DFT results

1. (V_S + H) near the interface of monolayer MoS2 with an overlying amorphous SiO2 film, at a depth of 1.5 Å in single-layer MoS2 from interface 1: HSE06+D3(BJ) (remark: one site in one model; this method missed its lab check) 95Mo isotropic hyperfine interaction at the main spin-bearing atom, charge state -2 60.4 MHz
2. Hf substituting for Mo near the interface of amorphous HfO2 on single-layer MoS2, 3.0 Å into monolayer MoS2 from interface 2, site bonded to 6 S: HSE06+D3(BJ) (remark: one site in one model; this method missed its lab check) 95Mo isotropic hyperfine interaction at the main spin-bearing atom, charge state -1 17.2 MHz